crystal & space group & system & functional & remark & result & observed \\
\hline
KWOsO6 & P312 & - & DFT-PBEsol & - & optical reflectivity at a wavelength of 589 nm 28.07 %; 589 nm refractive index 3.149; optical extinction coefficient at a wavelength of 589 nm 0.545; 193 nm refractive index 2.222; optical extinction coefficient at a wavelength of 193 nm 0.837 & - \\
CuVO3 & Im-3 & - & DFT-PBEsol & doubtful: two programs disagree under PBEsol & optical reflectivity at a wavelength of 589 nm 29.39 %; optical extinction coefficient at a wavelength of 589 nm 1.524; optical extinction coefficient at a wavelength of 193 nm 1.004 & - \\
SrMg2Pt & Cmcm & - & DFT-PBEsol & - & optical reflectivity at a wavelength of 589 nm 58.81 %; 589 nm refractive index 1.731; optical extinction coefficient at a wavelength of 589 nm 3.058; 193 nm refractive index 0.813; optical extinction coefficient at a wavelength of 193 nm 1.209 & - \\
carbon diselenide & P63/mmc & - & DFT-r2SCAN & - & optical reflectivity at a wavelength of 589 nm 41.33 %; 589 nm refractive index 3.329; optical extinction coefficient at a wavelength of 589 nm 1.989; 193 nm refractive index 0.818; optical extinction coefficient at a wavelength of 193 nm 2.494 & - \\
TiNi4Al5 & P4/mmm & under biaxial strain of +2% in the (001) plane, other dimensions fixed & DFT-r2SCAN & - & optical reflectivity at a wavelength of 589 nm 49.20 %; 589 nm refractive index 2.425; optical extinction coefficient at a wavelength of 589 nm 2.714; 193 nm refractive index 1.673; optical extinction coefficient at a wavelength of 193 nm 2.372 & - \\
MnCo2Ga3 & P4/mmm & - & DFT-PBEsol & - & optical reflectivity at a wavelength of 589 nm 49.48 %; 193 nm refractive index 2.231; optical extinction coefficient at a wavelength of 193 nm 3.208 & - \\
FeNi2Al3 & P4/mmm & - & DFT-r2SCAN & - & optical reflectivity at a wavelength of 589 nm 46.36 %; 589 nm refractive index 2.432; optical extinction coefficient at a wavelength of 589 nm 2.521; 193 nm refractive index 2.157; optical extinction coefficient at a wavelength of 193 nm 2.183 & - \\
Ga2Al4As3Bi3 & P3m1 & on the lattice of Ga2Al4As3Sb3 & TASK & - & optical reflectivity at a wavelength of 589 nm 30.66 %; 589 nm refractive index 3.459; optical extinction coefficient at a wavelength of 589 nm 0.267; 193 nm refractive index 1.535; optical extinction coefficient at a wavelength of 193 nm 2.577 & - \\
SrPbMgH6 & P3m1 & strained +1.2% in shear between [0001] and [1-100] & HSE06+BSE & - & optical reflectivity at a wavelength of 589 nm 25.84 %; 589 nm refractive index 3.068 & - \\
chalcopyrite silver indium selenide & - & ε_[001] = +1.6%, uniaxial & DFT-PBEsol & - & optical reflectivity at a wavelength of 589 nm 32.18 %; 589 nm refractive index 2.994; optical extinction coefficient at a wavelength of 589 nm 1.306; 193 nm refractive index 1.680; optical extinction coefficient at a wavelength of 193 nm 1.943 & unstrained AgInSe2 (chalcopyrite, I-42d): refractive index 2.62 (at 10600 nm) \\
ZrNb2Ti3Ge2Si & Amm2 & - & r²SCAN-L & - & optical reflectivity at a wavelength of 589 nm 57.75 %; 589 nm refractive index 2.557; optical extinction coefficient at a wavelength of 589 nm 3.399; 193 nm refractive index 1.636; optical extinction coefficient at a wavelength of 193 nm 2.128 & - \\
PtPdNiGa & Pmmm & - & DFT-PBEsol & - & optical reflectivity at a wavelength of 589 nm 67.04 %; 589 nm refractive index 3.022; optical extinction coefficient at a wavelength of 589 nm 4.528; optical extinction coefficient at a wavelength of 193 nm 1.822 & - \\
HfPdNi2Si4 & Pm & - & MN15-L & - & optical reflectivity at a wavelength of 589 nm 52.29 %; 589 nm refractive index 3.053; optical extinction coefficient at a wavelength of 589 nm 3.028; 193 nm refractive index 1.772; optical extinction coefficient at a wavelength of 193 nm 2.358 & - \\
GaAl4N2P3 & I-4m2 & - & DFT-PBEsol & - & optical reflectivity at a wavelength of 589 nm 28.12 %; 589 nm refractive index 3.227; optical extinction coefficient at a wavelength of 589 nm 0.301; 193 nm refractive index 2.169; optical extinction coefficient at a wavelength of 193 nm 2.549 & - \\
full-Heusler MnCo2Ge & - & biaxially strained by +0.8% in the (001) plane & DFT-r2SCAN & - & optical reflectivity at a wavelength of 589 nm 41.88 %; 589 nm refractive index 4.161; optical extinction coefficient at a wavelength of 589 nm 1.415; 193 nm refractive index 1.875; optical extinction coefficient at a wavelength of 193 nm 1.741 & - \\
Ta3SBr7 & Cm & ε_[010] = -3%, uniaxial & OFR2 & - & optical reflectivity at a wavelength of 589 nm 26.10 %; 589 nm refractive index 3.058; optical extinction coefficient at a wavelength of 589 nm 0.287; 193 nm refractive index 2.593; optical extinction coefficient at a wavelength of 193 nm 1.370 & - \\
SrAg2F8 & I422 & - & DFT-HSE06 & doubtful: two programs disagree under PBEsol & optical reflectivity at a wavelength of 589 nm 5.576 % & - \\
Hf2VIn & P4/mmm & biaxially strained by +1% in the (001) plane & DFT-r2SCAN & - & optical reflectivity at a wavelength of 589 nm 47.02 %; 589 nm refractive index 3.886; 193 nm refractive index 1.129; optical extinction coefficient at a wavelength of 193 nm 2.066 & - \\
chromium & Im-3m & biaxially strained by +1% in the (001) plane & OFR2 & - & optical reflectivity at a wavelength of 589 nm 64.25 %; 589 nm refractive index 4.817; optical extinction coefficient at a wavelength of 589 nm 4.478; 193 nm refractive index 0.663; optical extinction coefficient at a wavelength of 193 nm 2.014 & unstrained Cr (Im-3m): refractive index 3.1935 (at 600 nm, 298 K) \\
Nb8Ti3AlMo4 & Pm-3m & - & DFT-r2SCAN & - & optical reflectivity at a wavelength of 589 nm 56.00 %; 589 nm refractive index 3.162; optical extinction coefficient at a wavelength of 589 nm 3.380; 193 nm refractive index 0.844; optical extinction coefficient at a wavelength of 193 nm 2.767 & - \\
InGa3PSb3 & Amm2 & biaxially strained by +1.5% in the (100) plane & DFT-PBEsol & - & optical reflectivity at a wavelength of 589 nm 42.97 %; 589 nm refractive index 4.132; 193 nm refractive index 0.747; optical extinction coefficient at a wavelength of 193 nm 2.216 & - \\
AgCu2O4 & Imma & biaxially strained by -0.5% in the (010) plane & DFT-PBEsol & - & optical reflectivity at a wavelength of 589 nm 39.90 %; 589 nm refractive index 2.605; optical extinction coefficient at a wavelength of 589 nm 2.083; 193 nm refractive index 1.531; optical extinction coefficient at a wavelength of 193 nm 1.339 & - \\
MgCd2SnSe4 & Imm2 & - & mBEEF & - & optical reflectivity at a wavelength of 589 nm 30.98 %; 589 nm refractive index 3.284; optical extinction coefficient at a wavelength of 589 nm 0.825; 193 nm refractive index 1.666; optical extinction coefficient at a wavelength of 193 nm 1.666 & - \\
TaTi3C2Ge2 & Pmm2 & ε_[001] = -1.6%, uniaxial & DFT-r2SCAN & - & optical reflectivity at a wavelength of 589 nm 47.49 %; 589 nm refractive index 3.618; optical extinction coefficient at a wavelength of 589 nm 2.497; 193 nm refractive index 1.663; optical extinction coefficient at a wavelength of 193 nm 2.449 & - \\